crystal  symmetry  theory  remark  mixing energy relative to VPt3 and TaPt3 in the I4/mmm structure [meV/atom]
TaVPt6  Cmmm, orthorhombic  AM05  doubtful: it includes the strain energy of another functional's geometry  5.046